Simulation summary

## amorphous SiO2 with 4.1 OH per nm², (cyclopentadienyl)tris(dimethylamido)hafnium adsorbed on a full inhibitor layer of octylphosphonic acid (bound by OctPO3H2 + OH* → PC8H18O3* + H2O; 4.1 per nm²), 1.45 nm² cell
r2SCAN+rVV10 results
remark: one patch of a glass that a learned potential made; the slab has a lower form
shortest distance from the molecule's H to an inhibitor's H: 2.26 Å
height of the precursor's Hf above the undisturbed layer's top heavy atom: 1.8 Å
net Bader charge of the adsorbed molecule: 0.01 e

## Cu$_2$O(100) with a bridging OH density of 5.6 nm⁻², as a model of the native oxide on Cu, reaction [C5H7O2]* + HfCl4 → Cl* + [C5H7O2]HfCl3* at a full inhibitor layer of acetylacetone (enol) (bound by Hacac + OH* → C5H7O2* + H2O; 2.8 per nm²), less one molecule per cell,, 1.43 nm² supercell, gas pressure 10 Pa
transition-state theory on optB88-vdW//r2SCAN+rVV10 results
remark: not checked against measurements; from a constrained structure, not a true saddle; in the adsorbed product the ligand only bridges to the surface; no saddle was found; the product can fall back, so it assumes a further step that takes 1 s; with estimated vibrations
log10 of the net rate per site in s⁻¹, ignoring competing reactions (150 °C): -6.1
log10 of the net rate per site in s⁻¹, ignoring competing reactions (250 °C): -4.9
log10 of the net rate per site in s⁻¹, ignoring competing reactions (350 °C): -4.2

## TiN(111) terminated by a full O overlayer where the next N plane would sit, with one H per three O, reaction O-H* + Hf(NMe2)4 → O-Hf(NMe2)3* + HNMe2 (Hf(NMe2)4 = tetrakis(dimethylamido)hafnium) at a full inhibitor layer of 3-hexyne (bound by hexyne + H* → C6H11*; 3.1 per nm²), less one molecule per cell,, 1.62 nm² supercell, gas pressure 10 Pa
transition-state theory on optB88-vdW//r2SCAN+rVV10 results
remark: not checked against measurements; from a constrained structure, not a true saddle; other bonds change too; with estimated vibrations
log10 of the reverse rate constant in s⁻¹ (250 °C): 9.5

## bare Cu(111), tricarbonyl(1,3-cyclohexadiene)ruthenium adsorbed on a full inhibitor layer of 3-hexyne (bound by hexyne → C6H9* + ½ H2; 2.7 per nm²), less one molecule per cell,, 1.48 nm² cell
optB88-vdW//r2SCAN+rVV10 results
remark: not checked against measurements; the inhibitors move aside, over an unknown barrier
molecular adsorption energy (negative if bound): -0.99 eV

## a-MoO$_3$ surface (4.1 OH nm⁻²) representing the native oxide of molybdenum, reaction O-H* + Ru(tmm)(CO)3 → O-Ru(CO)3(tmm·H)* (Ru(tmm)(CO)3 = tricarbonyl(trimethylenemethane)ruthenium) at a full inhibitor layer of butylphosphonic acid (bound by BuPO3H2 + OH* → PC4H10O3* + H2O; 3.4 per nm²), less one molecule per cell,, 1.46 nm² supercell, gas pressure 10 Pa
transition-state theory on r2SCAN+rVV10 results
remark: not checked against measurements; a structure isn't fully relaxed; from a constrained structure, not a true saddle; one patch of a glass that a learned potential made; the product can fall back, so it assumes a further step that takes 1 s; the reference layer relaxed to a lower form; with estimated vibrations
log10 of the net rate per site in s⁻¹, ignoring competing reactions (150 °C): -23.9
log10 of the net rate per site in s⁻¹, ignoring competing reactions (250 °C): -21.9
log10 of the net rate per site in s⁻¹, ignoring competing reactions (350 °C): -20.5

## clean tetragonal W$_2$N(001) with a β-Mo$_2$N-type structure, reaction MoCl5 → MoCl4* + Cl*, 1.46 nm² of surface per supercell
rev-vdW-DF2//r2SCAN+rVV10 results
remark: not checked against measurements; its electronic state is in doubt; the slab has a lower form
reaction energy (from the separated reactants to the adsorbed products, with the surface annealed): -6.97 eV

## bare Ru(0001) surface, H2O adsorbed on a full inhibitor layer of isopropanol (bound by iPrOH → C3H7O* + ½ H2; 3.8 per nm²), 1.57 nm² supercell, gas pressure 10 Pa
transition-state theory on r2SCAN+rVV10 results
remark: this method missed its lab check on layers' densities and losses; includes a rearrangement of the surface
log10 of the equilibrium fractional coverage by the intact molecule, ignoring reactions (250 °C): -6.7

## W(110), with half a layer of O in threefold hollows (2×1), MoO2Cl2 adsorbed on a full inhibitor layer of (dimethylamino)trimethylsilane (bound by SiMe3(NMe2) → SiC3H9* + C2H6N*; 1.2 per nm²), 1.70 nm² cell
optB88-vdW//r2SCAN+rVV10 results
remark: not checked against measurements
molecular adsorption energy (negative if bound): -1.84 eV

## a-Si$_3$N$_4$ with 4.3 NH$_2$/nm² and 4.3 NH/nm², reaction N-H* + HfCl4 → N-HfCl3* + HCl at a full inhibitor layer of (3-aminopropyl)triethoxysilane (bound by APTES → SiC9H22NO3* + H*; 1.7 per nm²), 1.16 nm² supercell, gas pressure 10 Pa
transition-state theory on r2SCAN+rVV10 results
remark: not checked against measurements; its edge-sharing tetrahedra may be unusually reactive; one patch of a glass that a learned potential made; other bonds change too; the reference layer relaxed to a lower form; the slab has a lower form; with estimated vibrations
log10 of the reverse rate constant in s⁻¹ (250 °C): 9.0
Arrhenius activation energy of desorption of the gaseous product (250 °C): 0.79 eV
log10 of the prefactor of desorption of the gaseous product in s⁻¹ (250 °C): 15.8
log10 of the rate constant of desorption of the gaseous product in s⁻¹ (250 °C): 8.2

## amorphous HfO2 with 6.7 OH per nm², reaction [C8H17S]* + HfCp(NMe2)3 → NMe2* + [C8H17S]Hf(C5H5)(NMe2)2 (HfCp(NMe2)3 = (cyclopentadienyl)tris(dimethylamido)hafnium) at a full inhibitor layer of 1-octanethiol (bound by OctSH + OH* → C8H17S* + H2O; 4.2 per nm²), less one molecule per cell,, 1.19 nm² cell
rev-vdW-DF2//r2SCAN+rVV10 results
remark: not checked against measurements; one patch of a glass that a learned potential made
reaction energy (from the separated reactants to the adsorbed products): -0.34 eV

## bare Co(0001) surface, H2O adsorbed on a full inhibitor layer of acetylacetone (enol) (bound by Hacac → C5H7O2* + ½ H2; 2.7 per nm²), 1.47 nm² of surface per supercell
r2SCAN+rVV10 results
change in the cell's dipole moment on adsorption (positive if its positive end points outward): -0.11 e Å
change in work function on adsorption: 0.13 eV
zero-point correction to the adsorption energy: 0.06 eV
harmonic entropy of adsorption (250 °C, 1 bar): -111 J/(mol K)

## bare Mo(110) surface, reaction AlCl3 → AlCl2* + Cl* at a full inhibitor layer of aniline (bound by aniline → C6H6N* + ½ H2; 2.6 per nm²), 1.54 nm² supercell, gas pressure 10 Pa
transition-state theory on optB88-vdW//r2SCAN+rVV10 results
remark: not checked against measurements; the inhibitors move aside, over an unknown barrier; the product can fall back, so it assumes a further step that takes 1 s; with estimated vibrations
log10 of the net rate per site in s⁻¹, ignoring competing reactions (150 °C): -15.7
log10 of the net rate per site in s⁻¹, ignoring competing reactions (250 °C): -12.7
log10 of the net rate per site in s⁻¹, ignoring competing reactions (350 °C): -10.7

## clean C54-TiSi$_2$(001), H2 adsorbed on a full inhibitor layer of butanethiol (bound by BuSH → C4H9S* + H*; 5.1 per nm²), 1.57 nm² of surface per supercell
optB88-vdW//r2SCAN+rVV10 results
remark: r2SCAN+rVV10 missed its lab check on layers' densities and losses; the slab has a lower form
molecular adsorption energy (negative if bound): -0.06 eV

## bare Pt(111) surface, reaction [C4H7O]* + MoCl5 → Cl* + [C4H7O]MoCl4* at a full inhibitor layer of butanal (bound by butanal → C4H7O* + ½ H2; 5.4 per nm²), 1.67 nm² of surface per supercell
r2SCAN+rVV10 results
remark: an unconfirmed saddle; the reference layer relaxed to a lower form
Bader charge of the reacting Pt atom at the transition state: 0.09 e
Bader charge of the reacting O atom at the transition state: -1.21 e
Bader charge of the reacting Mo atom at the transition state: 1.92 e
Bader charge of the reacting Cl atom at the transition state: -0.48 e

## a-Al$_2$O$_3$ with an OH site density of 7.2 sites/nm², MoO2Cl2 adsorbed on a full inhibitor layer of octylphosphonic acid (bound by OctPO3H2 → OctPO3H2*; 4.5 per nm²), 1.11 nm² supercell, gas pressure 10 Pa
transition-state theory on HSE06-D3(BJ)//r2SCAN+rVV10 results
remark: not checked against measurements; one patch of a glass that a learned potential made; the reference layer relaxed to a lower form; the slab has a lower form; with estimated vibrations
log10 of the equilibrium fractional coverage by the intact molecule, ignoring reactions (400 °C): -9.6

## amorphous Si2N2O with 1.7 NH2, 3.4 OH and 3.4 NH per nm², reaction O-H* + Hf(MeCp)2Me(OMe) → O-Hf(MeCp)2Me* + MeOH (Hf(MeCp)2Me(OMe) = methoxo(methyl)bis(methylcyclopentadienyl)hafnium), 1.18 nm² cell, gas at 10 Pa
transition-state theory on r2SCAN+rVV10 results
remark: this method missed its lab check on sticking probabilities; its edge-sharing tetrahedra may be unusually reactive; one patch of a glass that a learned potential made; the slab has a lower form
Arrhenius activation energy of the reaction from the adsorbed state (250 °C): 0.55 eV
log10 of the prefactor of the reaction from the adsorbed state in s⁻¹ (250 °C): 11.1
log10 of the rate constant of the reaction from the adsorbed state in s⁻¹ (250 °C): 5.8
log10 of the reverse rate constant in s⁻¹ (250 °C): 12.7
log10 of the reaction probability per collision (250 °C): -3.1